First-principles data

AgScSe2 (space group P212121), at 300 K / r²SCAN / lattice thermal conductivity along the a axis within a single 100 nm grain 0.79 W/(m·K) / grain-interior phonon thermal conductivity parallel to b at 100 nm grain size 0.58 W/(m·K) / single-grain lattice thermal conductivity κ_l (c axis, 100 nm grain) 0.75 W/(m·K)
Ca2(PO4)Cl (space group Pbcm) / r²SCAN / 1D u_rms(Ca) at 0 K 0.049 Å / 1D u_rms(P) at 0 K 0.040 Å / 1D u_rms(O) at 0 K 0.058 Å / 1D u_rms(Cl) at 0 K 0.059 Å
tetragonal In2BeS4 (space group I-42m, tetragonal) / r²SCAN / average phonon frequency of the Be atoms 476 cm^-1 / average phonon frequency of the In atoms 126 cm^-1 / average phonon frequency of the S atoms 254 cm^-1
cubic GaMg6O8 (space group Fm-3m, cubic) / r²SCAN / heat of formation -2.6 eV atom⁻¹
tetragonal HgAg2SiSe4 (space group I-42m, tetragonal) / r2SCAN with spin–orbit coupling (remark: The undoped crystal's own electrons and holes change the coefficient by 10 μV/K or more up to 10¹⁹ per cm³ at 600 K and up to 10²⁰ at 900 K, and the second set's often at heavier doping and lower temperature too. Those values, of which some even have their sign reversed, hang on the gap, and on giving electrons and holes the same relaxation time. r2SCAN usually makes a gap too narrow. HSE06 gives these bands a gap of 0.94 eV) / σ/τ (undoped, 300 K) 0.0032 ×10¹⁸ per Ω m s / σ/τ (undoped, 600 K) 0.21 ×10¹⁸ per Ω m s / σ/τ (undoped, 900 K) 1.0 ×10¹⁸ per Ω m s
CdZn2Se3 (space group Cc), holes / r2SCAN with spin–orbit coupling / 600 K Seebeck coefficient when doped to 1e+18 carriers per cubic centimeter 608 uV/K / 600 K Seebeck coefficient when doped to 1e+19 carriers per cubic centimeter 411 uV/K / 600 K Seebeck coefficient when doped to 1e+20 carriers per cubic centimeter 224 uV/K / 600 K Seebeck coefficient when doped to 1e+21 carriers per cubic centimeter 92 uV/K
Pb6Se5 (space group C2/m), holes / r2SCAN with spin–orbit coupling (remark: The undoped crystal's own electrons and holes change the coefficient by 10 μV/K or more up to 10²⁰ per cm³ at 300 K, up to 10²¹ at 600 K and up to 10²¹ at 900 K, and the second set's often at heavier doping and lower temperature too. Those values, of which some even have their sign reversed, hang on the overlap, and on giving electrons and holes the same relaxation time. r2SCAN can close a real gap. HSE06 gives these bands no gap) / 600 K Seebeck coefficient when doped to 1e+18 carriers per cubic centimeter -14 uV/K / 600 K Seebeck coefficient when doped to 1e+19 carriers per cubic centimeter -13 uV/K / 600 K Seebeck coefficient when doped to 1e+20 carriers per cubic centimeter -4 uV/K / 600 K Seebeck coefficient when doped to 1e+21 carriers per cubic centimeter 37 uV/K
orthorhombic SnAg2Se2S (space group Cmc2_1, orthorhombic), positive charge carriers (holes) / HSE06 with spin–orbit coupling / 900 K Seebeck coefficient when doped to 1e+18 carriers per cubic centimeter 144 uV/K / 900 K Seebeck coefficient when doped to 1e+19 carriers per cubic centimeter 524 uV/K / 900 K Seebeck coefficient when doped to 1e+20 carriers per cubic centimeter 339 uV/K / 900 K Seebeck coefficient when doped to 1e+21 carriers per cubic centimeter 153 uV/K
CsZn4(BO3)3 (space group P2/c), at 300 K / r²SCAN / phonon frequency below which 50% of the heat is carried 41 cm^-1 / phonon frequency below which 90% of the heat is carried 108 cm^-1
triclinic TiZnSb2O6 (space group P1, triclinic) / r²SCAN (remark: signs depend on the cell's orientation) / ionic contribution to the electro-optic coefficient r11 10.8 pm/V / ionic contribution to the electro-optic coefficient r51 11.1 pm/V / ionic contribution to the electro-optic coefficient r21 -10.9 pm/V / ionic contribution to the electro-optic coefficient r22 -7.28 pm/V / ionic contribution to the electro-optic coefficient r61 -5.11 pm/V / ionic contribution to the electro-optic coefficient r13 3.62 pm/V
omega-phase Zr, T/K = 600 / r²SCAN / phonon frequency below which 50% of the heat is carried 114 cm^-1 / phonon frequency below which 90% of the heat is carried 156 cm^-1
tetragonal MgEu2Si2O7 (space group P-42_1m, tetragonal) / PBEsol+U / ε_s 9
monoclinic Bi2Ca2O5 (space group P2_1/c, monoclinic) / r²SCAN / heat of formation -2.1 eV atom⁻¹
monoclinic Cr3AgO8 (space group C2/m, monoclinic), T/K = 600 / r2SCAN+U / median group velocity of heat-carrying phonons along the direction of lowest thermal conductivity 1.3 km s⁻¹ / median relaxation time of heat-carrying phonons along the lowest-κ direction 1.4 ps
cubic IrSr2 (space group Fm-3m, cubic) / r²SCAN / ħω_ph at 50% of cumulative ρ(77 K) 6.9 meV
tetragonal ZrHf2GeO8 (space group I-42m, tetragonal), positive charge carriers (holes) / r2SCAN with spin–orbit coupling / peak thermoelectric power factor per relaxation time at 300 K 22 ×10¹⁰ W/(m K² s) / peak thermoelectric power factor per relaxation time at 600 K 41 ×10¹⁰ W/(m K² s) / peak thermoelectric power factor per relaxation time at 900 K 44 ×10¹⁰ W/(m K² s)